DFT results

a collision-limit estimate on r2SCAN-D4//PBE0-D3(BJ) predicts that the gas-phase reaction Zn(dmae)2 → Zn(dmae) + dmae (dmae: 2-dimethylaminoethoxo) (remark: not checked against measurements) has a log10(k∞,max/s⁻¹) at 200 °C of -19.3, a log10(k∞,max/s⁻¹) at 300 °C of -12.1 and a log10(k∞,max/s⁻¹) at 400 °C of -7.1.
a collision-limit estimate on ωB97M-V//PBE0-D3(BJ) gives the gas-phase reaction Sr(NMe2)2 → Sr(NMe2) + NMe2 (remark: not checked against measurements) a log10(k∞,max/s⁻¹) at 200 °C of -8.8, a log10(k∞,max/s⁻¹) at 300 °C of -3.9 and a log10(k∞,max/s⁻¹) at 400 °C of -0.5.
a collision-limit estimate on ωB97M(2)//PBE0-D3(BJ) gives the gas-phase reaction Mo(CO)5(PF3) → Mo(CO)4(PF3) + CO (remark: not checked against measurements) a log10(k∞,max/s⁻¹) at 200 °C of -1.4, a log10(k∞,max/s⁻¹) at 300 °C of 1.9 and a log10(k∞,max/s⁻¹) at 400 °C of 4.2.
a collision-limit estimate on r2SCAN-D4//PBE0-D3(BJ) predicts that the gas-phase reaction Cu(hfac)(PEt3) → Cu(hfac) + PEt3 (hfac: hexafluoroacetylacetonato) (remark: not checked against measurements) has a log10(k∞,max/s⁻¹) at 200 °C of -7.1, a log10(k∞,max/s⁻¹) at 300 °C of -2.5 and a log10(k∞,max/s⁻¹) at 400 °C of 0.6.
a collision-limit estimate on ωB97M(2)//PBE0-D3(BJ) predicts that the gas-phase reaction BF2(OH) → BF(OH) + F (remark: not checked against measurements) has a log10(k∞,max/s⁻¹) at 200 °C of -59.9, a log10(k∞,max/s⁻¹) at 300 °C of -46.4 and a log10(k∞,max/s⁻¹) at 400 °C of -36.9.
a collision-limit estimate on PBE0-D3(BJ) predicts that the gas-phase reaction [LuMe3]2 → 2 LuMe3 (remark: not checked against measurements) has a log10(k∞,max/s⁻¹) at 200 °C of -5.2, a log10(k∞,max/s⁻¹) at 300 °C of -1.0 and a log10(k∞,max/s⁻¹) at 400 °C of 2.0.
a collision-limit estimate on PBE0-D3(BJ) predicts that the gas-phase reaction TaCl4(NEt2) → TaCl4 + NEt2 (remark: not checked against measurements) has a log10(k∞,max/s⁻¹) at 200 °C of -13.0, a log10(k∞,max/s⁻¹) at 300 °C of -7.3 and a log10(k∞,max/s⁻¹) at 400 °C of -3.2.
a collision-limit estimate on PBE0-D3(BJ) predicts that the gas-phase reaction W(vtms)(CO)5 → W(CO)5 + SiMe3(vinyl) (vtms: vinyltrimethylsilane) (remark: not checked against measurements) has a log10(k∞,max/s⁻¹) at 200 °C of 3.5, a log10(k∞,max/s⁻¹) at 300 °C of 6.4 and a log10(k∞,max/s⁻¹) at 400 °C of 8.3.
a collision-limit estimate on ωB97M(2)//PBE0-D3(BJ) predicts that the gas-phase reaction HfF4(PMe3) → HfF4 + PMe3 (remark: not checked against measurements) has a log10(k∞,max/s⁻¹) at 200 °C of 7.8, a log10(k∞,max/s⁻¹) at 300 °C of 9.5 and a log10(k∞,max/s⁻¹) at 400 °C of 10.7.
a collision-limit estimate on r2SCAN-D4//PBE0-D3(BJ) predicts that the gas-phase reaction Hf(NMe2)3(SH) → Hf(NMe2)3 + SH (remark: not checked against measurements) has a log10(k∞,max/s⁻¹) at 200 °C of -28.1, a log10(k∞,max/s⁻¹) at 300 °C of -20.2 and a log10(k∞,max/s⁻¹) at 400 °C of -14.6.
a collision-limit estimate on ωB97M-V//PBE0-D3(BJ) gives the gas-phase reaction ZnMe2(NHMe2) → ZnMe2 + HNMe2 (remark: not checked against measurements) a log10(k∞,max/s⁻¹) at 200 °C of 12.8.
a collision-limit estimate on PBE0-D3(BJ) gives the gas-phase reaction Ir(allyl)(CO)2 → Ir(allyl)(CO) + CO (remark: not checked against measurements) a log10(k∞,max/s⁻¹) at 200 °C of -10.4, a log10(k∞,max/s⁻¹) at 300 °C of -5.4 and a log10(k∞,max/s⁻¹) at 400 °C of -1.9.